{"formula": "(010) Si2COS surface", "sg": "No. 9", "case": "6.2 Å thick film", "xc": "PBE", "electron affinity [eV]": 2.50}
{"formula": "MgCuP", "sg": "No. 62", "case": "Ni at the Cu position, sublattice concentration 1/8", "xc": "revPBE", "remark": "doubtful: it includes the strain energy of another functional's geometry", "substitution energy [eV]": -0.31}